DFT results

Formula & Space group & Case & Functional & Remark & Result \\
\hline
a-SiO2 slab with 4.1 surface OH per nm² & - & bis(acetylacetonato)dicarbonylruthenium adsorbed, in-plane cell area 1.45 nm² & HSE06-D3(BJ)//r²SCAN+rVV10 & not checked against measurements; one patch of a glass that a learned potential made; the slab has a lower form & molecular adsorption energy (negative if bound) -1.38 eV \\
monoclinic HfO2 & - & interstitial sodium atom (Na_i) & DD-RSH-CAM & a lower state may be missing; the carriers may be the host's own; a further charge may be stable; this method missed its lab check & most positive thermodynamically stable charge state 1 e; lowest value of q among the stable charge states 0.00 e \\
TiO2 (structure type: anatase) & - & epitaxial (112) film at 0% misfit strain, I41/amd symmetry, undistorted anatase axes with a ≤ b, single-domain state at 0 K, strain held fixed & DFT-LDA & the same calculation in r2SCAN+rVV10 missed its lab check & large-signal out-of-plane permittivity over ±1 MV/cm 46.8; induced polarization along the film normal at E = 1 MV/cm 4.06 μC cm⁻²; stored energy density U (E = 1 MV/cm, out of plane) 2.02 J/cm³ \\
the reaction CH3OH* + F* → CH3O* + HF* on Mo(110) precovered with 7.1 F per nm² & - & 1.12 nm² cell & RPBE//rev-vdW-DF2 & not checked against measurements; the layer rearranges into a higher form than its reference, and a lower one may exist; an adsorbed state may be short-lived & reaction energy at infinite separation of the adsorbed species 0.08 eV \\
amorphous InGaZnO4 & - & Zn atom (bonded to 4 O; 1.88 Å from the defect) at an O vacancy (charge +2; the missing O was bonded to 2 Ga and 1 Zn; nearest metals Zn at 1.9 Å, Ga at 2.1 Å, Ga at 2.7 Å, In at 3.6 Å and Ga at 3.8 Å) & HSE06 on r²SCAN geometries & such values missed their lab check; a learned potential made the glass; includes a lasting rearrangement of the glass & ⁶⁷Zn quadrupole coupling C_Q (eQV_zz/h) -24.7 MHz \\
clean TiN(100) surface & - & ZrCl4 adsorbed, in-plane cell area 1.16 nm² & transition-state theory on optB88-vdW//r²SCAN+rVV10 & not checked against measurements & Arrhenius activation energy of molecular desorption at 250 °C 3.43 eV; log10 k_des (k_des in s⁻¹) for desorption of the intact molecule at 150 °C -22.3; log10 k_des (k_des in s⁻¹) for desorption of the intact molecule at 250 °C -14.5; log10 k_des (k_des in s⁻¹) for desorption of the intact molecule at 350 °C -9.2; log10 k_des (k_des in s⁻¹) for desorption of the intact molecule at 450 °C -5.4 \\
breaking of the Si-O bond in a cluster model of SiO2, Si(OSiH3)2(OH)-OSiH3, on reaction with NH3 in the aqueous phase & - & extra explicit waters: 3, etchant: 1 M, mechanism: associative & LC-ωPBE-D3(BJ)/SMD//B3LYP-D4 & this method missed its lab check & effective activation Gibbs energy at 25 °C (maximum rise above the lowest preceding minimum, reactants included) 108.8 kJ mol⁻¹; decadic logarithm of the Eyring–Polanyi rate per bond in s⁻¹ at 25 °C with etchant at 1 mol dm⁻³ -6.3 \\
Al3Ir & P6_3/mmc & Ir_Al-V_Al pair & DFT (PBEsol) & the same calculation in r2SCAN missed its lab check on diffusion in compounds; a lower path may exist; a lower form of the defect may exist; the crystal distorts easily, so it may depend on the cell & migration barrier in the basal plane 1.09 eV; migration energy in the basal plane, referenced to the lowest-energy metastable state on the migration path 0.63 eV; migration barrier along c 2.29 eV \\
HfO2/SiO2 on Si(001) & - & Si atom (bonded to 2 O at 1.63 to 1.64 Å and 2 Si at 2.32 to 2.37 Å; 4.1 Å from the defect's centre; 0.6 Å into the Si from the Si/SiO2 interface at the channel's upper face) at interstitial H (charge -1; 2.2 Å into the amorphous SiO2 from the Si/SiO2 interface at the channel's upper face) in a stack & r²SCAN ΔSCF on HSE06 geometries & atoms' shifts narrowly missed their lab check; one small model of the interface; includes a wider rearrangement of the stack; the frozen core made Si's shifts 12% too large in test molecules & Si 2p core-level shift relative to the same atom in the defect-free structure 0.01 eV \\
the reaction Ru(C2H5)Cp(CO)2* → Ru(cyclo[CCHCHCHCH])(C2H5)(CO)2* + H* on Ru(0001) & - & - & harmonic transition-state theory on optB88-vdW//rev-vdW-DF2 & the same calculation in rev-vdW-DF2 missed its lab check on barriers & base-10 logarithm of the forward reaction rate constant in s⁻¹ at 200 °C 11.3; base-10 logarithm of the forward reaction rate constant in s⁻¹ at 300 °C 11.6; base-10 logarithm of the forward reaction rate constant in s⁻¹ at 400 °C 11.8; log10 γ at 300 °C, γ = reaction probability per gas-surface collision 0.0 \\
gaseous Hf(OMe)2 & - & name: dimethoxohafnium & PBE0-D3(BJ)//ωB97X-D3(BJ) & not checked against measurements & vertical ionization energy 6.52 eV; AIE 6.01 eV; electron affinity (adiabatic) 0.26 eV; E(neutral) − E(anion) at the anion's equilibrium geometry 0.49 eV \\
hydroxylated wurtzite ZnO(0001), with 5.6 bridging OH per nm² & - & O atom (in CH3O3S; bonded to S, and to Zn of the surface; accepting an H bond from O; one of 3 alike) of the adsorbed product of the step OH* + MeSO3H → O3SMe* + H2O, coverage 0.92 per nm² & PBEsol ΔSCF on r²SCAN+rVV10 geometries & not checked against measurements; the slab has an unscreened polarization field; the product may have lower forms & O 1s core-level shift vs. S-bonded O in gaseous MeSO3H -2.32 eV \\
amorphous Al2O3 surface with OH at an areal density of 7.2 nm⁻² & - & S atom (in a molecule with no bond to the surface; bonded to 3 F) of intact adsorbed SF4, coverage 0.90 × 10¹⁴ cm⁻² & PBEsol ΔSCF on r²SCAN+rVV10 geometries & not checked against measurements; one small patch, and a learned potential made the glass; the surface is metastable, as it has a lower form; partly dissociated, with a bond stretched by over 18%; at best metastable, as a reacted form is lower; less sure, as electrons probably drifted into a level that the hole pulls down; a charge-transfer final state, so the main line may lie higher & S 2p3/2 XPS peak shift in binding energy, referenced to S with 4 bonded F neighbours in SF4 vapour -1.09 eV \\
amorphous 1:1:2 indium-gallium-zinc oxide & - & In atom (bonded to 6 O; 2.89 Å from the defect) at an O vacancy holding two H (charge +2; as one H on metal and a hydroxyl; the missing O was bonded to 1 In, 1 Ga and 2 Zn; nearest metals In at 2.0 Å, Zn at 2.2 Å, Zn at 2.4 Å, Ga at 2.6 Å and Zn at 3.5 Å) & LAK on r²SCAN geometries & such values missed their lab check, which had only other elements; a learned potential made the glass; includes a lasting rearrangement of the glass & ¹¹⁵In C_Q 222 MHz \\
amorphous SiBCN with 8 at.% H (Si28B24N54C8H10 model) & - & one N2 molecule, at the diffusion bottleneck of one model cell, within a ring of 5 silicon, 2 boron and 7 nitrogen atoms, centred 1.59 Å from the nearest atom of the undistorted glass, with a closest contact of 1.93 Å between N and H & r²SCAN+rVV10 & not checked against measurements; the glass is a bond-switching model; for the intact gas, which may also react with the glass & permeation barrier (highest point on the lowest-barrier path through the glass, relative to the free gas) 1.29 eV; ETS − E_min for diffusion (TS: highest point of the easiest path through the glass, min: lowest-energy site) 1.66 eV; ZPE correction to the activation energy of permeation 0.06 eV \\
amorphous In-Ga oxide (In:Ga = 1:5) & - & O atom (neighbours Ga at 1.90 Å (which has 5 O), Ga at 1.91 Å (4 O), Ga at 1.92 Å (3 O); 3.11 Å from the defect) at an O vacancy (charge +1; the missing O was bonded to 3 Ga; nearest metals Ga at 1.7 Å, Ga at 2.7 Å, Ga at 2.7 Å, Ga at 3.2 Å and Ga at 3.3 Å) & LAK on r²SCAN geometries & a learned potential made the glass; this form is never the stable one in HSE06 & spin-up minus spin-down s-electron count in the atomic PAW sphere 0.006 electrons; α minus β p-electron population in the atom's PAW sphere 0.044 electrons \\
Zr(NMe2)4 adsorbed on Si(100)-(2×1), with one F on each dimer atom & - & molecular adsorption, coverage 0.85 nm⁻² & r²SCAN+rVV10 & at best metastable, as a reacted form is lower in r2SCAN+rVV10 & length of the shortest adsorbate-to-surface Zr-F bond 2.27 angstrom; length of the shortest adsorbate-to-surface N-Si bond 1.83 angstrom; largest change in d(Zr–N) from the free to the adsorbed molecule 0.365 angstrom; largest change in d(C–N) from the free to the adsorbed molecule 0.035 angstrom; largest change in d(C–H) from the free to the adsorbed molecule -0.014 angstrom \\
the gas-phase dissociative ionization e⁻ + GaMe(CF3) → Ga(CF3) + CH3⁺ + 2 e⁻ & - & - & CCSD(T)//ωB97X-D3(BJ) & not checked against measurements & thermochemical onset at 0 K 11.07 eV \\
free-standing (0001) film of 4 cation layers cut from hexagonal (P-3m1) La2O3 & - & indexing cell 3.9 × 3.9 × 6.1 Å, surface cell 2×2, H2O coverage per face: 3 per 53 Å² & LDA on r²SCAN+rVV10 geometries & not checked against measurements; the film left that phase as it relaxed, and what it became depends on the search; the phase may yet survive in DFT; sensitive to the arrangement of H & unsigned vacuum potential jump ΔV_vac between opposite faces 0.00 eV \\
gaseous Co(dmae)2 & - & dmae: 2-dimethylaminoethoxo & ωB97M-V//PBE0-D3(BJ) & - & spin multiplicity of the ground state 2 \\
clean RuAl(110) surface & - & surface Ru atom (bonded to 6 Al and 4 Ru, and to O of the adsorbate; level with the adsorbate-free surface's top heavy atom) beside intact adsorbed acetic acid, coverage 1.00 × 10¹⁴ cm⁻² & r²SCAN ΔSCF on r²SCAN+rVV10 geometries & its lab check passed, but had no case like this; its calibration, in a metal, may not carry over & BE(Ru 3d5/2) relative to the Fermi edge with single-line experimental calibration 278.64 eV \\
SiH2* → SiH* + H* on Si-terminated TiSi(210) (b < c < a) & - & - & rev-vdW-DF2 & this method missed its lab check & activation energy from the adsorbed reactant 0.61 eV \\
elementary step CCH2CHCCCH2CHC* + * → CCHCH2CCCHCHC* + H* on Ir(111) & - & - & harmonic transition-state theory on optB88-vdW//rev-vdW-DF2 & the same calculation in rev-vdW-DF2 missed its lab check on barriers & base-10 logarithm of the forward reaction rate constant in s⁻¹ at 200 °C 4.9; base-10 logarithm of the forward reaction rate constant in s⁻¹ at 300 °C 6.4; base-10 logarithm of the forward reaction rate constant in s⁻¹ at 400 °C 7.4; log10 kb (s⁻¹ per site, unit coverages) at 300 °C 2.6 \\
1T-HfS2 & P-3m1 & aluminum incorporated on the hafnium sublattice (AlHf) & HSE06 hybrid DFT & a lower state may be missing; a further charge may be stable; not checked against measurements & most positive thermodynamically stable charge state 1 e; lowest value of q among the stable charge states -1 e \\